First-principles data

- BeFe2(SO4)F4 (Amm2): r²SCAN+U net magnetization 0.00 μB/atom
- La7Ir3 (P63mc): DFT (r2SCAN) net magnetization 0.00 μB/atom
- orthorhombic SrIn$_2$S$_4$ (#63): r²SCAN+rVV10 net magnetization 0.00 μB/atom
- zircon-type DyAsO$_4$: DFT (r2SCAN) (remark: 4f moments left out) net magnetization 0.00 μB/atom